DFT results

Fe<sub>6</sub>Zn (R-3) by r²SCAN => E<sub>f</sub> 0.0 eV/atom
Nb2MoZn6 (P63/mmc) by r²SCAN => V/N 14 Å^3/atom